First-principles data

Within HSE06 ΔSCF on r2SCAN geometries, the B_N-V_N complex in h-boron nitride (at the measured lattice, charge +1, atom: B with 2 N at 1.37 to 1.38 Å, 1.6 Å from the defect) (remark: such values missed their lab check, which had only other elements) is found to have an E_B(B 1s) − E_B(B 1s, perfect crystal) of 2.28 eV. Within r2SCAN ΔSCF on r2SCAN+rVV10 geometries, a B atom (in BCl2; bonded to 2 Cl, and to Si of the surface) of the adsorbed product of the step Si-H* + BCl3 → Si-BCl2* + HCl on Si0.5Ge0.5(100)-(2×1) slab whose dimer atoms each carry one H (adsorbate coverage of 0.82 per nm²) (remark: not checked against measurements; one random arrangement of the alloy; the product may have lower forms; less sure, as electrons probably drifted into a level that the hole pulls down) is found to have a B 1s BE shift from B with 3 bonded Cl neighbors in BCl3 vapor of -4.36 eV and a B 1s core-level shift minus its initial-state part, relative to B bonded to 3 Cl in gas-phase BCl3 of -2.94 eV. B on Al's site next to Y on Al's site in wurtzite AlN (P63mc) (charge 0, atom: B with 3 N at 1.47 to 1.55 Å, part of the defect) was studied in PBEsol ΔSCF on r2SCAN geometries (remark: such values missed their lab check, which had only other elements), where its B 1s core-level binding energy shift relative to substitutional B on the Al site in charge state 0 equals -0.28 eV.